amorphous In-Ga-Zn oxide (In:Ga:Zn = 4:1:1), hydroxyl's O at interstitial H (charge +1) by r2SCAN ΔSCF (remark: a learned potential made the glass; without the cell's charged background, about 0.2 eV higher per unit of positive charge; some sites aren't minima in HSE06; some sites include a lasting rearrangement of the glass) -> O 1s BE shift vs. the defect-free film's O mean (average of 30 sites) 1.56 eV, O 1s chemical shift with respect to the average O 1s binding energy in the defect-free film, lowest of 30 sites 0.81 eV, O 1s chemical shift with respect to the average O 1s binding energy in the defect-free film, highest of 30 sites 2.37 eV, O 1s core-level shift (CLS) averaged over the 4 sites with 2 In as bonded neighbours and referenced to the mean O binding energy in the defect-free film 1.05 eV, mean O 1s binding-energy shift of the 4 sites coordinated by 2 In and 1 Ga, referenced to the mean for O in the defect-free film 1.64 eV, mean O 1s binding-energy shift of the 6 sites coordinated by 2 In and 1 Zn, referenced to the mean for O in the defect-free film 1.60 eV
one Ta adatom at the A step of Al(111), the step with a square microfacet by r2SCAN+rVV10 (remark: the adatom is metastable, as it's lower once it enters or rearranges the surface) -> d(Al)_min at the bottom of the step 2.57 angstrom, unsigned Hirshfeld atomic spin moment at the foot of the step 0.00 μB
reaction Ni(dmap)* → Ni* + dmap* on Al-terminated Ni2Al3(10-11), dmap: 1-dimethylamino-2-propoxide by rev-vdW-DF2 (remark: this method puts whole depositions too far uphill) -> reaction energy E_rxn, non-interacting separate adsorbates 0.20 eV
slab model of the orthorhombic Pca21 Hf0.5Zr0.5O2 (001) surface (free-standing, 6 cation layers), P ∥ c, Hf/Zr layer-ordered, 1×2 supercell, passivated by 2 OH⁻ on the +P face and 2 H⁺ on the −P face, 1 Ca_Hf + 1 V_O per 53 Å², dopants in the top cation layer of the +P face by PBEsol on r2SCAN+rVV10 geometries (remark: the same calculation in r2SCAN+rVV10 missed its lab check; includes a lasting rearrangement of the host; includes a rearrangement of a face with the dopants in the middle) -> segregation energy per Ca atom from the film center, negative if favored -0.581 eV per Ca
reaction Hf(cyclo[CCHCHCHCH])CpCl* → Hf(cyclo[CCHCHCHCH])Cl* + (Cp)* on Hf/N-terminated HfN(100) by rev-vdW-DF2 (remark: this method missed its lab check) -> energy barrier for the surface reaction from the adsorbed initial state 1.11 eV
α-cristobalite SiO2(101) surface with 4.9 single silanol groups/nm², reaction B-O-H* + AlMe3 → B-O-AlMe2* + CH4 (next cycle's ligand exchange; following O-H* + BCl3 → O-BCl2* + HCl and then O-BCl2* + H2O → O-BCl(OH)* + HCl and then O-BCl(OH)* + H2O → O-B(OH)2* + HCl; the grafted B is bonded to one O of the surface), 1.63 nm² surface cell by r2SCAN+rVV10 -> saddle-point distance R(H···C) of the bond formed in the reaction 1.37 angstrom, saddle-point distance R(Al···O) of the bond formed in the reaction 1.89 angstrom, TS bond length of the scissile O-H bond 1.27 angstrom, TS bond length of the scissile Al-C bond 2.13 angstrom, lower limit on νi of the TS imaginary mode 989 1/cm
complex of TaH2(CH3)3 with SiH3Cl formed when TaH(CH3)3Cl and SiH4 exchange ligands in the gas phase, S = 0 by ωB97X-D3(BJ) -> S_rel (298 K, 1 bar, separated reactants as zero) -154.3 J/(mol K), Ta···Si separation in the additional bonding contact between the reactants 2.64 angstrom, Mayer bond order of the additional Ta–Si bond between the two reactants 0.64, Ta···H separation in the additional bonding contact between the reactants 1.81 angstrom, Mayer bond order of the additional Ta–H bond between the two reactants 0.59, H···Si separation in the additional bonding contact between the reactants 1.74 angstrom
wurtzite GaN, interstitial titanium atom, charge +4, atom: N with 1 Ti at 1.82 Å and 3 Ga at 2.03 to 2.07 Å, 1.8 Å from the defect by r2SCAN -> ground-state q_Bader(N) -1.47 e, shift in the QTAIM atomic charge of N from its value in the defect-free crystal 0.14 e